ordered Mg₀.₅Zn₁.₅OS in C2, monoclinic
functional: HISS
directionally averaged hole effective mass (harmonic mean): 0.859 m_e
arithmetic mean of the Voigt and Reuss shear moduli: 39.54 GPa
Young's modulus (Voigt–Reuss–Hill average): 105.5 GPa
maximum phonon frequency at Γ (simulation cell): 522.8 cm⁻¹
Zn₂OS–Mg₂OS mixing energy (I4̄2d endmembers as reference): -2.874 meV per atom
Hill-averaged Poisson ratio: 0.335

LuBiV₂O₈ in I4̄, tetragonal
functional: r²SCAN-L
directionally averaged hole effective mass (harmonic mean): 1.538 m_e

Ba₂PbSnSe₃S in Pm, monoclinic
functional: HSE06
remark: doubtful
directionally averaged hole effective mass (harmonic mean): 0.499 m_e

NaGeSb in R3m, rhombohedral
functional: MS1
directionally averaged hole effective mass (harmonic mean): 0.329 m_e

Ba₂BN₂H in R3̄m, rhombohedral
functional: r²SCAN
directionally averaged hole effective mass (harmonic mean): 1.351 m_e

Cs₂RbIrO₆ in Fm3̄m, cubic
functional: TASK
remark: doubtful
directionally averaged hole effective mass (harmonic mean): 8.143 m_e

SrCaO2 in Pnma
functional: LDA
remark: doubtful
directionally averaged hole effective mass (harmonic mean): 1.270 m_e

KAuCdS₂ in P2/c, monoclinic
functional: GGA-PBEsol
directionally averaged hole effective mass (harmonic mean): 0.889 m_e
arithmetic mean of the Voigt and Reuss shear moduli: 9.31 GPa
Young's modulus (Voigt–Reuss–Hill average): 24.69 GPa
Hill-averaged Poisson ratio: 0.326
speed of sound (longitudinal, polycrystalline): 2.581 km s⁻¹